According to r²SCAN, CrTi4Ge3 in P-31m has a volume of 15.3 Å³/atom.

According to r²SCAN, In2CdGeN4 in I-42m has a density of 6.83 g/cm³, an energy above competing phases of 13 meV/atom and a cohesive energy of 3.70 eV/atom.

At the derived from HSE06, and from the study of self-trapping (r2SCAN, with the carrier's self-interaction removed), with any spin-orbit correction level, GaNdBaO4 in P2_12_12_1 (remark: 4f levels left out) shows a theoretical band gap, with any spin-orbit shift, less the depth of the self-trapped hole's level of 3.46 eV.

At the r2SCAN+U+rVV10 level, the (001) facet of chromium(III) oxychloride (CrOCl) in Pmmn shows an ionization energy of 6.78 eV.

At the r2SCANh level, Sn8Hf7SiO32 in Fmmm shows an energy of formation of -2.74 eV/atom.

According to band alignment in G0W0 (on r2SCAN's bands), chalcopyrite silver gallium telluride(110) surface has an ionisation energy by G0W0 at the most stable face of 5.80 eV and an electron affinity by G0W0 of 4.52 eV.

At the r2SCANh level, Tm8Pb15CaSb8O48 in P1 (remark: 4f levels left out) shows a theoretical band gap of 4.02 eV.

At the r²SCAN level, FeLaGe in P-1 shows a largest atomic moment of 2.42 μB, a magnetisation of 0.00 T, a size of the spin polarisation at Fermi level of 0.00 % and a lead of parallel spins over the best other order of -7 meV per magnetic atom.

According to r2SCAN+rVV10, MoNbSr2O6(31-1) surface in C2/m has a surface energy of 1.70 J/m2.

At the r²SCAN level, Cd3Rh2Ti3 in P4/mmm shows a volume of 17.3 Å³/atom.

At the HSE06 level, gamma-copper(I) bromide in F-43m shows a net moment of 0.00 μB/atom.

According to r²SCAN, TaTi3N4 in Pm-3m has an energy of formation of -1.73 eV/atom.